Computed values

RPBE-D3//r2SCAN+rVV10 predicts that C$_{2}$H$_{4}$ adsorbed on H-terminated Si(111), with one H on each top Si atom (associative (non-dissociative) adsorption at 0.87 nm⁻²) (remark: not checked against measurements; at best metastable, as a reacted form is lower in r2SCAN+rVV10) has an adsorption energy (negative if bound) of -0.15 eV.